Simulation summary

Q: What does DFT-PBEsol give for a Ti<sub>3</sub>VCo<sub>4</sub>(110) slab [P4/mmm] (8.3 Å film)?
A: The density of states within about 0.2 eV of the Fermi level is 1.008 states/eV per atom, the spin polarisation near the Fermi level is 22.91 % and the largest spin moment on one atom is 0.943 μB.

Q: What does hybrid DFT (HSE06) give for an YZrB<sub>4</sub>(11-20) slab [P6/mmm] (9.6 Å film)?
A: The density of states within about 0.2 eV of the Fermi level is 0.256 states/eV per atom.

Task: estimate the v2-sregTM result for a film with its surfaces parallel to the (111) planes of TiAl<sub>3</sub> (about 9 Å thick, with Ir for the outermost Al).
Answer: density of states within about 0.2 eV of the Fermi level 0.720 states/eV per atom

Q: What does rVV10 give for a hexagonal UPt<sub>3</sub>(0001) slab (7.4 Å film)?
A: The density of states within about 0.2 eV of the Fermi level is 1.391 states/eV per atom, the spin polarisation near the Fermi level is 84.38 % and the largest spin moment on one atom is 1.807 μB.

Q: What does hybrid DFT (HSE06) give for the (10-10) surface of Ti6GeSi2 [P-62m] (5.9 Å film)?
A: The density of states within about 0.2 eV of the Fermi level is 0.848 states/eV per atom.

Q: What does hybrid DFT (HSE06) give for a V<sub>3</sub>W<sub>3</sub>Mo(010) slab [P-1] (12.6 Å film)?
A: The density of states within about 0.2 eV of the Fermi level is 0.585 states/eV per atom.

Task: estimate the r2SCAN+rVV10 result for LaFe<sub>2</sub>Si [R-3m].
Answer: density of states within about 0.2 eV of the Fermi level 0.723 states/eV per atom, mean Fermi velocity 3.645 10⁵ m/s, spin polarisation near the Fermi level -12.01 % and largest spin moment on one atom 2.154 μB

Q: What does DFT (r2SCAN) give for the (001) surface of Ru5AuGa6 [Immm] (19.1 Å film)?
A: The density of states within about 0.2 eV of the Fermi level is 0.499 states/eV per atom.